Relaxed structures from a DFT study of the reaction O-H* + O-SnMe3* → (O)2SnMe2* + CH4 (later ligand exchange; following O-H* + SnMe4 → O-SnMe3* + CH4; the grafted Sn is bonded to one O of the surface) on hydroxylated rutile SnO2(110), with 4.7 terminal OH and 4.7 bridging OH per nm²

They can include metastable forms and reference structures, such as a clean host or a free molecule. Learned potentials proposed many of the starting structures, and made any amorphous part.

A slab (C2H28O108Sn49), relaxed in r2SCAN+rVV10 with the first 90 atoms held:
187
Lattice="11.7086 0 0 4.0184 10.9974 0 0 0 30" pbc="T T F"
H 0.828 0.143 6.003
H 3.453 1.976 6.006
H 6.062 3.806 6
H 8.692 5.643 6.003
H 11.317 7.475 6.007
H 13.927 9.304 6.001
O 2.922 1.295 6.444
O 5.537 3.125 6.444
O 8.164 4.962 6.444
O 10.786 6.794 6.445
O 13.402 8.622 6.445
O 4.319 10.459 6.444
H 6.565 1.755 6.693
H 9.187 3.588 6.692
H 11.807 5.422 6.694
H 2.718 7.256 6.695
H 5.341 9.089 6.694
H 7.963 10.921 6.693
O 7.095 1.01 7.107
O 9.716 2.843 7.107
O 12.337 4.676 7.109
O 3.249 6.51 7.108
O 5.871 8.343 7.108
O 8.492 10.176 7.108
O 9.669 0.12 8.24
O 12.29 1.953 8.241
O 3.202 3.786 8.242
O 5.824 5.618 8.24
O 8.445 7.452 8.241
O 11.066 9.284 8.242
Sn 2.659 1.777 8.392
Sn 5.279 3.61 8.392
Sn 7.901 5.443 8.391
Sn 10.522 7.275 8.392
Sn 13.143 9.109 8.392
Sn 4.056 10.942 8.392
Sn 8.5 1.793 8.464
Sn 11.122 3.626 8.466
Sn 2.034 5.459 8.466
Sn 4.655 7.292 8.465
Sn 7.277 9.125 8.466
Sn 9.898 10.958 8.466
O 4.719 1.633 8.638
O 7.339 3.466 8.635
O 9.961 5.299 8.638
O 12.582 7.132 8.638
O 3.494 8.965 8.635
O 6.116 10.798 8.637
O 7.262 0.776 9.745
O 9.883 2.609 9.745
O 12.504 4.442 9.746
O 3.417 6.274 9.746
O 6.038 8.107 9.745
O 8.659 9.94 9.746
O 11.658 0.071 10.449
O 2.571 1.904 10.45
O 5.192 3.738 10.449
O 7.813 5.57 10.449
O 10.434 7.403 10.45
O 13.056 9.236 10.45
Sn 1.314 0.911 11.747
O 5.114 1.058 11.712
Sn 3.936 2.744 11.747
O 7.735 2.891 11.712
Sn 6.556 4.577 11.747
O 10.356 4.724 11.713
Sn 9.178 6.41 11.747
O 12.977 6.557 11.713
Sn 11.799 8.243 11.747
O 3.89 8.39 11.713
Sn 14.42 10.076 11.748
O 6.511 10.223 11.714
Sn 7.173 0.904 11.802
Sn 9.794 2.737 11.802
Sn 12.415 4.57 11.802
Sn 3.328 6.403 11.802
Sn 5.949 8.236 11.802
Sn 8.57 10.069 11.802
O 9.226 0.759 11.857
O 11.847 2.592 11.857
O 2.76 4.425 11.858
O 5.381 6.258 11.858
O 8.002 8.091 11.858
O 10.623 9.924 11.857
O 2.657 1.782 13.054
O 5.278 3.615 13.054
O 7.899 5.448 13.054
O 10.52 7.28 13.054
O 13.141 9.114 13.054
O 4.054 10.947 13.054
O 7.119 0.971 13.849
O 9.743 2.808 13.844
O 12.369 4.641 13.847
O 3.28 6.474 13.848
O 5.906 8.308 13.853
O 8.52 10.137 13.853
O 9.642 0.165 15.047
O 12.261 1.995 15.046
O 3.177 3.832 15.047
O 11.04 9.329 15.049
Sn 11.696 0.017 15.1
Sn 8.464 1.844 15.147
Sn 2.608 1.852 15.094
Sn 5.229 3.683 15.099
Sn 11.087 3.678 15.148
Sn 7.851 5.518 15.098
O 5.797 5.662 15.051
Sn 10.471 7.351 15.099
O 8.418 7.497 15.052
Sn 13.093 9.183 15.099
Sn 5.839 0.007 15.162
O 4.666 1.698 15.191
O 7.287 3.531 15.187
O 9.909 5.364 15.186
Sn 13.711 5.515 15.158
O 12.53 7.197 15.184
Sn 4.623 7.345 15.154
O 3.443 9.03 15.189
Sn 7.247 9.182 15.173
O 6.064 10.864 15.189
O 9.824 2.688 16.445
O 12.452 4.509 16.444
O 7.205 0.856 16.45
O 3.362 6.364 16.457
O 5.979 8.19 16.459
O 8.608 10.026 16.478
O 2.524 1.975 17.146
O 11.617 0.13 17.158
O 5.146 3.795 17.157
O 7.767 5.636 17.153
O 10.387 7.473 17.153
O 13.016 9.303 17.155
O 12.915 6.61 18.239
O 5.065 1.123 18.327
O 7.679 2.949 18.281
O 10.306 4.784 18.27
O 3.853 8.453 18.316
O 6.48 10.301 18.276
Sn 1.287 0.965 18.424
Sn 3.89 2.793 18.428
Sn 6.521 4.628 18.428
Sn 9.148 6.457 18.43
Sn 11.771 8.286 18.431
Sn 14.391 10.118 18.441
Sn 7.134 0.965 18.497
Sn 9.742 2.808 18.5
Sn 12.368 4.634 18.497
Sn 3.274 6.479 18.525
Sn 5.907 8.298 18.514
O 9.212 0.797 18.641
O 11.811 2.628 18.642
O 2.736 4.471 18.641
O 5.349 6.29 18.644
O 7.983 8.122 18.644
Sn 8.523 10.139 18.57
O 10.606 9.961 18.657
O 2.645 1.799 19.782
O 5.307 3.576 19.799
O 7.929 5.405 19.791
O 10.552 7.24 19.794
O 13.174 9.065 19.793
O 4.096 10.899 19.799
H 5.838 2.841 20.202
H 8.458 4.661 20.202
H 11.08 6.497 20.206
H 13.698 8.3 20.201
H 4.624 10.146 20.195
O 6.951 1.396 20.467
O 9.494 3.264 20.46
O 12.115 5.088 20.457
O 2.889 6.902 20.457
O 5.666 8.739 20.458
O 8.34 10.356 20.563
H 13.983 6.237 20.803
H 6.549 8.951 20.796
H 6.555 0.627 20.9
H 8.939 2.583 20.869
H 11.549 4.419 20.869
Sn 3.338 0.813 21.44
H 0.755 0.735 22.183
H 4.251 3.217 22.226
H 5.592 2.064 22.376
C 4.527 2.21 22.537
H 5.468 10.126 22.471
C 1.625 0.198 22.558
H 1.802 0.468 23.598
H 4.289 2.077 23.592

A slab (C2H28O108Sn49), relaxed in r2SCAN+rVV10 with the first 90 atoms held:
187
Lattice="11.7086 0 0 4.0184 10.9974 0 0 0 30" pbc="T T F"
H 0.828 0.143 6.003
H 3.453 1.976 6.006
H 6.062 3.806 6
H 8.692 5.643 6.003
H 11.317 7.475 6.007
H 13.927 9.304 6.001
O 2.922 1.295 6.444
O 5.537 3.125 6.444
O 8.164 4.962 6.444
O 10.786 6.794 6.445
O 13.402 8.622 6.445
O 4.319 10.459 6.444
H 6.565 1.755 6.693
H 9.187 3.588 6.692
H 11.807 5.422 6.694
H 2.718 7.256 6.695
H 5.341 9.089 6.694
H 7.963 10.921 6.693
O 7.095 1.01 7.107
O 9.716 2.843 7.107
O 12.337 4.676 7.109
O 3.249 6.51 7.108
O 5.871 8.343 7.108
O 8.492 10.176 7.108
O 9.669 0.12 8.24
O 12.29 1.953 8.241
O 3.202 3.786 8.242
O 5.824 5.618 8.24
O 8.445 7.452 8.241
O 11.066 9.284 8.242
Sn 2.659 1.777 8.392
Sn 5.279 3.61 8.392
Sn 7.901 5.443 8.391
Sn 10.522 7.275 8.392
Sn 13.143 9.109 8.392
Sn 4.056 10.942 8.392
Sn 8.5 1.793 8.464
Sn 11.122 3.626 8.466
Sn 2.034 5.459 8.466
Sn 4.655 7.292 8.465
Sn 7.277 9.125 8.466
Sn 9.898 10.958 8.466
O 4.719 1.633 8.638
O 7.339 3.466 8.635
O 9.961 5.299 8.638
O 12.582 7.132 8.638
O 3.494 8.965 8.635
O 6.116 10.798 8.637
O 7.262 0.776 9.745
O 9.883 2.609 9.745
O 12.504 4.442 9.746
O 3.417 6.274 9.746
O 6.038 8.107 9.745
O 8.659 9.94 9.746
O 11.658 0.071 10.449
O 2.571 1.904 10.45
O 5.192 3.738 10.449
O 7.813 5.57 10.449
O 10.434 7.403 10.45
O 13.056 9.236 10.45
Sn 1.314 0.911 11.747
O 5.114 1.058 11.712
Sn 3.936 2.744 11.747
O 7.735 2.891 11.712
Sn 6.556 4.577 11.747
O 10.356 4.724 11.713
Sn 9.178 6.41 11.747
O 12.977 6.557 11.713
Sn 11.799 8.243 11.747
O 3.89 8.39 11.713
Sn 14.42 10.076 11.748
O 6.511 10.223 11.714
Sn 7.173 0.904 11.802
Sn 9.794 2.737 11.802
Sn 12.415 4.57 11.802
Sn 3.328 6.403 11.802
Sn 5.949 8.236 11.802
Sn 8.57 10.069 11.802
O 9.226 0.759 11.857
O 11.847 2.592 11.857
O 2.76 4.425 11.858
O 5.381 6.258 11.858
O 8.002 8.091 11.858
O 10.623 9.924 11.857
O 2.657 1.782 13.054
O 5.278 3.615 13.054
O 7.899 5.448 13.054
O 10.52 7.28 13.054
O 13.141 9.114 13.054
O 4.054 10.947 13.054
O 7.127 0.963 13.849
O 9.748 2.802 13.847
O 12.368 4.637 13.848
O 3.282 6.469 13.844
O 5.912 8.302 13.85
O 8.526 10.131 13.853
Sn 11.699 0.016 15.1
O 9.645 0.167 15.061
Sn 2.613 1.843 15.096
O 12.265 1.995 15.053
Sn 5.231 3.681 15.098
O 3.175 3.827 15.056
Sn 7.852 5.513 15.098
O 5.798 5.664 15.06
Sn 4.625 7.35 15.149
Sn 10.473 7.345 15.103
O 8.421 7.491 15.06
Sn 13.096 9.181 15.096
O 11.041 9.322 15.063
Sn 5.842 0.006 15.165
O 4.67 1.695 15.178
Sn 8.464 1.846 15.156
O 7.288 3.53 15.169
Sn 11.087 3.673 15.152
O 9.912 5.361 15.19
Sn 13.711 5.508 15.152
O 12.53 7.193 15.188
O 3.445 9.031 15.171
Sn 7.249 9.176 15.168
O 6.066 10.857 15.179
O 7.202 0.861 16.449
O 3.352 6.381 16.44
O 9.815 2.713 16.459
O 12.44 4.523 16.453
O 5.976 8.203 16.462
O 8.599 10.022 16.476
O 2.542 1.928 17.146
O 5.164 3.777 17.148
O 13.036 9.282 17.148
O 11.637 0.117 17.158
O 7.785 5.607 17.156
O 10.392 7.447 17.169
O 5.05 1.105 18.308
O 7.674 2.943 18.255
O 12.909 6.606 18.314
O 3.847 8.452 18.281
Sn 1.293 0.958 18.444
Sn 3.902 2.773 18.424
Sn 6.519 4.616 18.429
O 10.338 4.797 18.396
Sn 9.138 6.446 18.442
Sn 11.778 8.291 18.421
Sn 14.394 10.126 18.431
O 6.486 10.296 18.366
Sn 7.123 0.969 18.503
Sn 9.73 2.808 18.525
O 2.791 4.484 18.526
Sn 12.394 4.615 18.506
Sn 3.285 6.48 18.493
Sn 5.905 8.306 18.523
O 9.2 0.789 18.64
O 11.78 2.602 18.616
O 7.966 8.102 18.627
O 10.633 9.962 18.591
Sn 8.542 10.12 18.563
O 5.361 6.295 18.652
O 2.52 1.985 19.791
O 5.306 3.565 19.793
O 7.923 5.39 19.799
O 10.514 7.299 19.812
O 13.179 9.068 19.793
O 4.086 10.898 19.801
H 5.834 2.814 20.198
H 8.441 4.63 20.209
H 13.711 8.323 20.197
H 4.613 10.146 20.206
H 10.969 6.638 20.359
O 6.865 1.426 20.46
O 9.364 3.189 20.476
O 12.544 4.698 20.499
O 2.999 6.888 20.459
O 5.622 8.751 20.478
O 8.567 10.356 20.533
H 8.716 2.539 20.793
H 2.357 6.23 20.777
H 6.313 0.74 20.869
H 5.084 8.062 20.894
H 7.878 9.818 20.941
Sn 1.71 3.122 21.329
H 11.101 1.837 21.678
H 3.909 4.614 21.79
C 11.997 1.873 22.292
H 0.705 0.877 22.426
C 3.42 3.84 22.377
H 4.112 3.014 22.539
H 11.764 2.313 23.261
H 3.101 4.244 23.337

A slab (C2H28O108Sn49), relaxed in r2SCAN+rVV10 with the first 90 atoms held:
187
Lattice="11.7086 0 0 4.0184 10.9974 0 0 0 30" pbc="T T F"
H 0.828 0.143 6.003
H 3.453 1.976 6.006
H 6.062 3.806 6
H 8.692 5.643 6.003
H 11.317 7.475 6.007
H 13.927 9.304 6.001
O 2.922 1.295 6.444
O 5.537 3.125 6.444
O 8.164 4.962 6.444
O 10.786 6.794 6.445
O 13.402 8.622 6.445
O 4.319 10.459 6.444
H 6.565 1.755 6.693
H 9.187 3.588 6.692
H 11.807 5.422 6.694
H 2.718 7.256 6.695
H 5.341 9.089 6.694
H 7.963 10.921 6.693
O 7.095 1.01 7.107
O 9.716 2.843 7.107
O 12.337 4.676 7.109
O 3.249 6.51 7.108
O 5.871 8.343 7.108
O 8.492 10.176 7.108
O 9.669 0.12 8.24
O 12.29 1.953 8.241
O 3.202 3.786 8.242
O 5.824 5.618 8.24
O 8.445 7.452 8.241
O 11.066 9.284 8.242
Sn 2.659 1.777 8.392
Sn 5.279 3.61 8.392
Sn 7.901 5.443 8.391
Sn 10.522 7.275 8.392
Sn 13.143 9.109 8.392
Sn 4.056 10.942 8.392
Sn 8.5 1.793 8.464
Sn 11.122 3.626 8.466
Sn 2.034 5.459 8.466
Sn 4.655 7.292 8.465
Sn 7.277 9.125 8.466
Sn 9.898 10.958 8.466
O 4.719 1.633 8.638
O 7.339 3.466 8.635
O 9.961 5.299 8.638
O 12.582 7.132 8.638
O 3.494 8.965 8.635
O 6.116 10.798 8.637
O 7.262 0.776 9.745
O 9.883 2.609 9.745
O 12.504 4.442 9.746
O 3.417 6.274 9.746
O 6.038 8.107 9.745
O 8.659 9.94 9.746
O 11.658 0.071 10.449
O 2.571 1.904 10.45
O 5.192 3.738 10.449
O 7.813 5.57 10.449
O 10.434 7.403 10.45
O 13.056 9.236 10.45
Sn 1.314 0.911 11.747
O 5.114 1.058 11.712
Sn 3.936 2.744 11.747
O 7.735 2.891 11.712
Sn 6.556 4.577 11.747
O 10.356 4.724 11.713
Sn 9.178 6.41 11.747
O 12.977 6.557 11.713
Sn 11.799 8.243 11.747
O 3.89 8.39 11.713
Sn 14.42 10.076 11.748
O 6.511 10.223 11.714
Sn 7.173 0.904 11.802
Sn 9.794 2.737 11.802
Sn 12.415 4.57 11.802
Sn 3.328 6.403 11.802
Sn 5.949 8.236 11.802
Sn 8.57 10.069 11.802
O 9.226 0.759 11.857
O 11.847 2.592 11.857
O 2.76 4.425 11.858
O 5.381 6.258 11.858
O 8.002 8.091 11.858
O 10.623 9.924 11.857
O 2.657 1.782 13.054
O 5.278 3.615 13.054
O 7.899 5.448 13.054
O 10.52 7.28 13.054
O 13.141 9.114 13.054
O 4.054 10.947 13.054
O 7.118 0.968 13.848
O 9.745 2.808 13.844
O 12.365 4.64 13.846
O 3.282 6.475 13.845
O 5.907 8.308 13.853
O 8.521 10.138 13.854
O 9.645 0.165 15.049
O 12.263 1.998 15.043
O 3.174 3.828 15.045
O 8.419 7.495 15.05
Sn 11.699 0.019 15.099
Sn 2.609 1.849 15.098
Sn 8.464 1.845 15.143
Sn 5.227 3.685 15.099
Sn 7.851 5.517 15.099
Sn 13.709 5.511 15.148
O 5.798 5.665 15.051
Sn 10.472 7.348 15.1
Sn 13.091 9.184 15.096
O 11.037 9.327 15.05
Sn 5.836 0.007 15.17
O 4.666 1.699 15.188
O 7.286 3.531 15.187
Sn 11.088 3.678 15.153
O 9.91 5.362 15.185
O 12.531 7.196 15.185
Sn 4.625 7.35 15.155
O 3.443 9.031 15.183
Sn 7.25 9.179 15.171
O 6.066 10.862 15.192
O 7.213 0.855 16.443
O 9.826 2.688 16.445
O 3.365 6.348 16.441
O 12.453 4.518 16.451
O 5.983 8.199 16.464
O 8.594 10.025 16.485
O 13.009 9.301 17.147
O 11.632 0.136 17.156
O 2.519 1.964 17.154
O 5.136 3.804 17.155
O 7.767 5.639 17.154
O 10.387 7.463 17.156
O 3.836 8.447 18.239
O 5.067 1.125 18.269
O 7.682 2.952 18.268
O 10.306 4.786 18.277
O 12.928 6.614 18.273
Sn 1.284 0.967 18.448
Sn 3.892 2.784 18.432
Sn 6.522 4.623 18.424
Sn 9.143 6.459 18.44
Sn 11.769 8.287 18.428
Sn 14.39 10.121 18.417
O 6.478 10.289 18.385
Sn 7.131 0.969 18.489
Sn 9.741 2.809 18.501
Sn 12.369 4.636 18.508
Sn 3.28 6.475 18.492
Sn 5.904 8.301 18.525
O 9.209 0.799 18.634
O 5.353 6.289 18.646
O 10.617 9.959 18.624
Sn 8.536 10.139 18.584
O 11.809 2.631 18.652
O 2.739 4.473 18.652
O 7.974 8.126 18.662
O 2.651 1.791 19.795
O 5.315 3.566 19.795
O 7.924 5.401 19.793
O 10.556 7.241 19.794
O 13.175 9.077 19.786
O 4.073 10.893 19.796
H 5.852 2.822 20.187
H 8.452 4.656 20.205
H 11.084 6.499 20.207
H 13.704 8.335 20.199
H 4.582 10.113 20.181
O 6.901 1.394 20.452
O 9.484 3.263 20.46
O 12.115 5.092 20.466
O 3.034 6.948 20.452
O 5.502 8.693 20.462
O 8.539 10.478 20.555
H 6.376 0.662 20.817
H 4.879 8.021 20.784
H 8.941 2.579 20.877
H 11.544 4.426 20.875
H 2.497 6.27 20.887
Sn 3.36 0.779 21.447
H 0.783 0.531 22.203
H 4.221 3.222 22.194
H 5.553 2.078 22.443
H 5.634 9.965 22.405
C 1.693 0.042 22.548
C 4.481 2.227 22.552
H 1.867 0.285 23.596
H 4.201 2.134 23.6

A slab (C2H28O108Sn49), relaxed in r2SCAN+rVV10 with the first 90 atoms held:
187
Lattice="11.7086 0 0 4.0184 10.9974 0 0 0 30" pbc="T T F"
H 0.828 0.143 6.003
H 3.453 1.976 6.006
H 6.062 3.806 6
H 8.692 5.643 6.003
H 11.317 7.475 6.007
H 13.927 9.304 6.001
O 2.922 1.295 6.444
O 5.537 3.125 6.444
O 8.164 4.962 6.444
O 10.786 6.794 6.445
O 13.402 8.622 6.445
O 4.319 10.459 6.444
H 6.565 1.755 6.693
H 9.187 3.588 6.692
H 11.807 5.422 6.694
H 2.718 7.256 6.695
H 5.341 9.089 6.694
H 7.963 10.921 6.693
O 7.095 1.01 7.107
O 9.716 2.843 7.107
O 12.337 4.676 7.109
O 3.249 6.51 7.108
O 5.871 8.343 7.108
O 8.492 10.176 7.108
O 9.669 0.12 8.24
O 12.29 1.953 8.241
O 3.202 3.786 8.242
O 5.824 5.618 8.24
O 8.445 7.452 8.241
O 11.066 9.284 8.242
Sn 2.659 1.777 8.392
Sn 5.279 3.61 8.392
Sn 7.901 5.443 8.391
Sn 10.522 7.275 8.392
Sn 13.143 9.109 8.392
Sn 4.056 10.942 8.392
Sn 8.5 1.793 8.464
Sn 11.122 3.626 8.466
Sn 2.034 5.459 8.466
Sn 4.655 7.292 8.465
Sn 7.277 9.125 8.466
Sn 9.898 10.958 8.466
O 4.719 1.633 8.638
O 7.339 3.466 8.635
O 9.961 5.299 8.638
O 12.582 7.132 8.638
O 3.494 8.965 8.635
O 6.116 10.798 8.637
O 7.262 0.776 9.745
O 9.883 2.609 9.745
O 12.504 4.442 9.746
O 3.417 6.274 9.746
O 6.038 8.107 9.745
O 8.659 9.94 9.746
O 11.658 0.071 10.449
O 2.571 1.904 10.45
O 5.192 3.738 10.449
O 7.813 5.57 10.449
O 10.434 7.403 10.45
O 13.056 9.236 10.45
Sn 1.314 0.911 11.747
O 5.114 1.058 11.712
Sn 3.936 2.744 11.747
O 7.735 2.891 11.712
Sn 6.556 4.577 11.747
O 10.356 4.724 11.713
Sn 9.178 6.41 11.747
O 12.977 6.557 11.713
Sn 11.799 8.243 11.747
O 3.89 8.39 11.713
Sn 14.42 10.076 11.748
O 6.511 10.223 11.714
Sn 7.173 0.904 11.802
Sn 9.794 2.737 11.802
Sn 12.415 4.57 11.802
Sn 3.328 6.403 11.802
Sn 5.949 8.236 11.802
Sn 8.57 10.069 11.802
O 9.226 0.759 11.857
O 11.847 2.592 11.857
O 2.76 4.425 11.858
O 5.381 6.258 11.858
O 8.002 8.091 11.858
O 10.623 9.924 11.857
O 2.657 1.782 13.054
O 5.278 3.615 13.054
O 7.899 5.448 13.054
O 10.52 7.28 13.054
O 13.141 9.114 13.054
O 4.054 10.947 13.054
O 7.118 0.968 13.848
O 9.745 2.808 13.844
O 12.365 4.64 13.846
O 3.282 6.475 13.845
O 5.907 8.309 13.853
O 8.521 10.138 13.854
O 9.645 0.165 15.049
O 12.263 1.998 15.043
O 3.174 3.828 15.045
O 8.419 7.495 15.05
Sn 11.698 0.018 15.099
Sn 2.608 1.849 15.099
Sn 8.464 1.845 15.143
Sn 5.227 3.685 15.099
Sn 7.851 5.517 15.099
Sn 13.709 5.511 15.147
O 5.798 5.665 15.051
Sn 10.471 7.349 15.1
Sn 13.091 9.184 15.096
O 11.036 9.327 15.05
Sn 5.836 0.007 15.17
O 4.666 1.699 15.188
O 7.286 3.531 15.187
Sn 11.088 3.678 15.153
O 9.91 5.362 15.185
O 12.531 7.196 15.185
Sn 4.625 7.35 15.155
O 3.443 9.031 15.184
Sn 7.25 9.179 15.171
O 6.065 10.862 15.192
O 7.213 0.855 16.443
O 9.826 2.687 16.445
O 3.365 6.348 16.441
O 12.453 4.518 16.451
O 5.983 8.199 16.464
O 8.594 10.025 16.485
O 13.009 9.301 17.147
O 11.632 0.136 17.157
O 2.519 1.964 17.155
O 5.136 3.804 17.156
O 7.767 5.64 17.155
O 10.387 7.463 17.156
O 3.836 8.447 18.239
O 5.066 1.125 18.269
O 7.682 2.952 18.267
O 10.306 4.786 18.276
O 12.928 6.614 18.273
Sn 1.284 0.967 18.449
Sn 3.892 2.785 18.432
Sn 6.522 4.623 18.424
Sn 9.143 6.459 18.44
Sn 11.769 8.287 18.428
Sn 14.39 10.122 18.417
O 6.477 10.289 18.385
Sn 7.131 0.969 18.489
Sn 9.741 2.809 18.501
Sn 12.369 4.636 18.508
Sn 3.28 6.475 18.492
Sn 5.904 8.301 18.525
O 9.209 0.799 18.635
O 5.353 6.289 18.646
O 10.617 9.96 18.624
Sn 8.536 10.139 18.584
O 11.809 2.632 18.652
O 2.739 4.473 18.653
O 7.974 8.126 18.662
O 2.651 1.792 19.795
O 5.315 3.566 19.795
O 7.924 5.4 19.793
O 10.556 7.241 19.794
O 13.175 9.077 19.786
O 4.073 10.893 19.796
H 5.853 2.821 20.187
H 8.452 4.656 20.204
H 11.085 6.498 20.206
H 13.705 8.335 20.199
H 4.581 10.112 20.182
O 6.899 1.395 20.452
O 9.485 3.265 20.46
O 12.113 5.094 20.465
O 3.034 6.948 20.452
O 5.501 8.69 20.462
O 8.538 10.479 20.555
H 6.375 0.663 20.817
H 4.878 8.018 20.782
H 8.943 2.58 20.878
H 11.542 4.428 20.875
H 2.498 6.271 20.887
Sn 3.36 0.78 21.447
H 0.789 0.569 22.224
H 4.246 3.22 22.182
H 5.602 9.978 22.373
C 1.689 0.048 22.545
H 5.554 2.057 22.466
C 4.483 2.224 22.555
H 1.878 0.257 23.597
H 4.183 2.147 23.599
